First-principles data

Compound	Symmetry	Method	Remark	Mixing energy relative to Ga and Al in the R-3m structure [meV atom⁻¹]
Al5Ga	C2	r2SCAN+SOC	doubtful: the cell and its end members may not have kept one structure	-34.02